DFT results

formula & space group & system & theory & remark & result \\
\hline
sapphire (Al₂O₃) & - & pair made of carbon on the oxygen site and an oxygen-site vacancy, charge -1, spin 1/2, about C1 symmetry, nucleus: O with 4 Al at 1.86 to 1.97 Å, 1.97 Å from the atom with the most spin & HSE06 hybrid DFT & - & isotropic ¹⁷O HFCC -21.8 MHz; uniaxial hyperfine constant b of the oxygen-17 nucleus (A∥ = a + 2b) -4.32 MHz; CQ(¹⁷O) 2.10 MHz; electric field gradient asymmetry parameter 0.54; site spin magnetisation (Voronoi-cell integration) 0.035 electrons; site-projected net spin of s character (PAW sphere) 0.003 electrons \\
out-of-plane pair of neighboring N_S substitutions in unsupported monolayer 2H-WS₂ & - & - & r2SCAN+rVV10 & a lower bound, as the guest's own compounds aren't counted; not checked against measurements & ΔEf, neutral charge state, W-rich, N supplied by N₂ gas 0.85 eV; ΔEf, neutral charge state, S-rich, N supplied by N₂ gas 3.40 eV \\
wurtzite Al₀.₆₇Sc₀.₃₃N(0001) capacitor with short-circuited Rh(110) electrodes & - & 8-cation-plane alloy film, zigzag-chain minority-cation order, Rh (fcc) strained to match, abrupt contacts, single-domain state, planes indexed from the contact P points away from & r2SCAN+rVV10 & not checked against measurements; the electrode is strained by up to 5.0% & average Bader charge of the cations in cation plane 7 2.23 e; average Bader charge of the cations in cation plane 8 2.14 e \\
pristine TiN(100) & - & full inhibitor layer of benzenethiol (bound by PhSH → C6H5S* + ½ H2), 1.78 nm² supercell, coverage of 2.8 molecules/nm² & rev-vdW-DF2//r2SCAN+rVV10 & r2SCAN+rVV10 missed its lab check on layers' densities and losses & layer-averaged reaction energy per molecule -1.70 eV; reaction energy for re-adsorption of the most weakly bound molecule -1.29 eV \\
β-Si₃N₄ (0001) surface with NH₂ and NH densities of 6.0 and 6.0 nm⁻², respectively & - & reaction N-H* + HfCp(NMe2)3 → N-Hf(NMe2)3* + CpH (first ligand exchange), cell cross-section 1.50 nm² parallel to the surface & HSE06-D3(BJ)//r2SCAN+rVV10 & not checked against measurements & adsorption energy before reaction (negative if bound) -0.86 eV; E(separated products) − E(separated reactants) 0.17 eV; energy of reaction from isolated reactants to isolated products, at the best site identified 0.09 eV; product-complex energy relative to the separated reactants (products adsorbed, not yet desorbed) -0.26 eV; E_des of the gaseous product 0.43 eV \\
In₂O₃ in the amorphous state & - & O atom (bonded to 3 In; 3.07 Å from the defect) at an O vacancy holding two H (charge 0; as two H on metals; the missing O was bonded to 4 In; nearest metals In at 2.0 Å, In at 2.2 Å, In at 2.3 Å, In at 2.6 Å and In at 3.7 Å) & r2SCAN meta-GGA & such values missed their lab check; a learned potential made the glass & nuclear quadrupole coupling constant C_Q of ¹⁷O 5.54 MHz; quadrupolar asymmetry parameter ηQ 0.52 \\
the reaction Mo(CH3NCH2)* → Mo* + CH3NCH2* on Mo(321) & - & - & harmonic transition-state theory on optB88-vdW//rev-vdW-DF2 & the same calculation in rev-vdW-DF2 missed its lab check on barriers; an earlier saddle may be higher & log10 of the rate constant of the forward reaction in s⁻¹ at 200 °C 10.1; log10 of the rate constant of the forward reaction in s⁻¹ at 300 °C 10.6; log10 of the rate constant of the forward reaction in s⁻¹ at 400 °C 10.9; log10 of the reverse rate constant in s⁻¹ at 300 °C, per site at unit coverages 10.8 \\
aqueous [Ru(C6H6NO6)(H2O)2] & - & octahedral, doublet, ligand bound by 1 amine N and 3 carboxyl O; ligand, in any protonation state: nitrilotriacetate & ωB97M-V/SMD//B3LYP-D4 with no outer waters & - & min. WBI, Ru–O(ligand carboxyl) 0.43; highest WBI among the bonds from Ru to the ligand's carboxyl O atoms 0.52; Wiberg index of the ruthenium–amine nitrogen bond 0.47; minimum ruthenium–water Wiberg bond index 0.25; max Wiberg BO for Ru–aqua bonds 0.29 \\
precursor complex for gas-phase formation of W(NH₂)(OH)Cl₄ by addition of WOCl₄ and NH₃ & - & singlet spin state & r2SCAN-D4//ωB97X-D3(BJ) & not checked against measurements & ΔH_298 with respect to the isolated reactants -66.8 kJ mol⁻¹ \\
Si(110) with one chemisorbed hydrogen atom on every atop site & - & recoil ejection of SiH from the surface, 10.53 eV center-of-mass recoil of SiH along the outward normal, with its Si atom 1.22 Å below the highest atom and 3 Si-Si bonds to the substrate, cell area 1.25 nm², T = 0 K, one trajectory & r2SCAN molecular dynamics & - & force on the SiH group directed back towards the surface at 76.14 fs 0.36 eV/Å; force on the SiH group directed back towards the surface at 98.74 fs 0.59 eV/Å \\
gas-phase dissociation BMe(NMe2)2 → B(NMe2)2 + CH3 & - & - & B2GP-PLYP-D3(BJ)//ωB97X-D3(BJ) & not checked against measurements & bond dissociation energy (BDE) at 0 K 4.17 eV \\
monoclinic HfO₂ & - & gold interstitial, charge +2, spin 1/2, about Ci symmetry, nucleus: Hf with 7 O at 2.02 to 2.32 Å, 3.32 Å from the atom with the most spin, mean of 2 alike & HSE06 hybrid DFT & hardly checked against measurements for such a metal; this charge is never the stable one; the isotropic part lacks core polarization & hafnium-177 hyperfine interaction tensor eigenvalue closest to zero -3.18 MHz; ¹⁷⁷Hf A-tensor eigenvalue of intermediate magnitude -3.35 MHz; largest-magnitude principal value of the ¹⁷⁷Hf hyperfine tensor -3.60 MHz \\
amorphous InGaZnO_x (In/Ga/Zn molar ratio 2/1/3) & - & In atom (neighbours O at 2.11, 2.13, 2.18, 2.22, 2.27 and 2.36 Å; nearest metal In at 3.07 Å; 4.39 Å from the defect) at an O vacancy holding one H (charge 0; as H on metal; the missing O was bonded to 2 In, 1 Ga and 1 Zn; nearest metals In at 1.7 Å, In at 1.8 Å, Ga at 2.5 Å, Zn at 2.6 Å and Zn at 3.2 Å) & HSE06 on r2SCAN geometries & not checked against measurements; a learned potential made the glass; this method's Ga and In couplings were 30 to 70% too small in two measured radicals; the isotropic part lacks core polarization; this form is never the stable one in HSE06 & Fermi contact term for ¹¹⁵In -24.0 MHz; principal value of A(¹¹⁵In) with the smallest magnitude -23.4 MHz; principal ¹¹⁵In hyperfine coupling constant of intermediate magnitude -24.0 MHz; largest-magnitude eigenvalue of the In-115 hyperfine matrix -24.5 MHz \\
cubic BN & F4̄3m, no. 216 & pair made of carbon on the nitrogen site and a boron-site vacancy, charge -2, atom: N with 3 B at 1.47 to 1.49 Å, 1.7 Å from the defect & r2SCAN ΔSCF & such values missed their lab check & ΔEB(N 1s) relative to the perfect crystal -3.54 eV; initial-state contribution to the N 1s core-level shift relative to the perfect crystal -3.37 eV; final-state contribution to the N 1s core-level shift relative to the perfect crystal -0.17 eV \\
amorphous HfO2 on amorphous In3GaZn2O8 & - & Zn atom (bonded to 4 O at 2.04 to 2.13 Å; 1.9 Å from the defect's centre; 1.6 Å into the amorphous In3GaZn2O8 from the interface) at an O vacancy (charge 0; 1.6 Å into the amorphous In3GaZn2O8 from the interface) in a stack & r2SCAN ΔSCF on HSE06 geometries & atoms' shifts narrowly missed their lab check; one small model of the interface & Zn 2p core-level shift with respect to the mean binding energy in the interior of a-In₃GaZn₂O₈ without the defect -0.04 eV \\
bare Ru(0001) & - & reaction [C4H9S]* + Hf(NO3)4 → NO3* + [C4H9S]Hf(NO3)3 at a full inhibitor layer of butanethiol (bound by BuSH → C4H9S* + ½ H2; 5.7 per nm²), less one molecule per cell,, 1.57 nm² cell, gas at 10 Pa & transition-state theory on r2SCAN+rVV10 & not checked against measurements; from a constrained structure, not a true saddle; the adsorbed precursor is ionized, so this holds only at about one per cell; the top may be a constrained point on the way into the layer; with estimated vibrations & log₁₀ of the net reaction rate per surface site (s⁻¹) at 150 °C, side reactions ignored -17.7; log₁₀ of the net reaction rate per surface site (s⁻¹) at 250 °C, side reactions ignored -13.3; log₁₀ of the net reaction rate per surface site (s⁻¹) at 350 °C, side reactions ignored -10.4 \\